DFT results

Zr₃Sc (Pm3̄m, #221), with the lattice vectors of CeZr₃
functional: LDA
mean Fermi velocity: 3.046 10⁵ m/s

Ta2ZnSn (Pmmm)
functional: SCAN
remark: doubtful
mean Fermi velocity: 5.025 10⁵ m/s

ThSi₂ (Fm3̄m, #225)
functional: r2SCAN+SOC
remark: doubtful
mean Fermi velocity: 7.073 10⁵ m/s

rock-salt NbN
functional: LAK
remark: doubtful
mean Fermi velocity: 8.217 10⁵ m/s

HfN (F-43m)
functional: revPBE
remark: doubtful
mean Fermi velocity: 7.594 10⁵ m/s

TcO₃ (Pm3̄m, #221)
functional: r²SCAN
mean Fermi velocity: 7.743 10⁵ m/s
shear modulus (Hill average): 127.4 GPa
Young's modulus (Hill average): 323.9 GPa
elastic constant C11: 596.0 GPa
elastic constant C12: 55.52 GPa
elastic constant C44: 72.91 GPa

CoRuAl (F4̄3m, #216)
functional: GGA-PBEsol
remark: doubtful
mean Fermi velocity: 2.506 10⁵ m/s

NiAg (P-6m2)
functional: GGA-PBEsol
mean Fermi velocity: 2.790 10⁵ m/s
largest spin moment on one atom: 0.267 μB

PtCoO₂ delafossite
functional: GGA-PBE
mean Fermi velocity: 6.451 10⁵ m/s

B11 TiAu (P4/nmm, #129)
functional: GGA-PBE
remark: doubtful
mean Fermi velocity: 4.175 10⁵ m/s

In (R3̄m, #166)
functional: GGA-PBEsol
remark: doubtful
mean Fermi velocity: 11.32 10⁵ m/s

B2 MgRh
functional: SCAN
mean Fermi velocity: 7.265 10⁵ m/s

ZrVN2 (P-6m2)
functional: GGA-PBE
remark: doubtful
mean Fermi velocity: 2.941 10⁵ m/s

CaSi₂ (P3̄m1, #164), with the lattice vectors of BaSi₂
functional: GGA-PBEsol
remark: doubtful
mean Fermi velocity: 6.000 10⁵ m/s

GaAlNSb (P3m1, #156)
functional: GGA-PBEsol
remark: doubtful
mean Fermi velocity: 7.877 10⁵ m/s

B2 IrAl (Pm3̄m, #221), pressurized to 4 GPa
functional: LDA
mean Fermi velocity: 4.819 10⁵ m/s

MnTe (P6₃/mmc, #194), pressurized to 3 GPa
functional: GGA-PBE
mean Fermi velocity: 3.074 10⁵ m/s
largest spin moment on one atom: 3.495 μB
experimental value: MnTe (NiAs type, P63/mmc) at ambient pressure: ordered moment = 5 μB (for Mn)

InBP2 (P-6m2)
functional: LDA (VWN)
mean Fermi velocity: 3.002 10⁵ m/s

NiCu (P-6m2)
functional: GGA-PBEsol
mean Fermi velocity: 3.446 10⁵ m/s
largest spin moment on one atom: 0.189 μB
energy relative to the P4/mmm structure: -21.09 meV/atom

NbP (Fm3̄m, #225)
functional: WC
remark: doubtful
mean Fermi velocity: 6.034 10⁵ m/s

TiNbN2 (P4/mmm), +0.8% biaxial strain in the (110) plane
functional: rSCAN
remark: doubtful
mean Fermi velocity: 7.442 10⁵ m/s

Au₃Cu (Pm3̄m, #221), +0.5% (001) biaxial strain
functional: GGA-PBEsol
mean Fermi velocity: 8.852 10⁵ m/s

CdGeN₂ (P6̄m2, #187)
functional: LDA
remark: doubtful
mean Fermi velocity: 3.004 10⁵ m/s

AgAuCuBi (P3m1)
functional: GGA-PBE
remark: doubtful
mean Fermi velocity: 8.811 10⁵ m/s

gamma-CuTi-type TiAg
functional: WC
remark: doubtful
mean Fermi velocity: 2.555 10⁵ m/s

W (Im3̄m, #229)
functional: rSCAN
mean Fermi velocity: 8.530 10⁵ m/s

Cd₃Ti (Fm3̄m, #225), pressurized to 8 GPa
functional: GGA-PBE
mean Fermi velocity: 2.823 10⁵ m/s

Au2NiAg (F-43m)
functional: GGA-PBEsol
mean Fermi velocity: 5.941 10⁵ m/s

delta2-MoN
functional: PBE+rVV10L
remark: doubtful
mean Fermi velocity: 3.561 10⁵ m/s

HgPbBi2 (P3m1)
functional: r²SCAN
remark: doubtful
mean Fermi velocity: 4.046 10⁵ m/s

δ-TaN (Fm3̄m, #225)
functional: rSCAN
mean Fermi velocity: 10.36 10⁵ m/s

PdAu2Cu (P3m1), at 8 GPa
functional: LDA
remark: doubtful
mean Fermi velocity: 7.914 10⁵ m/s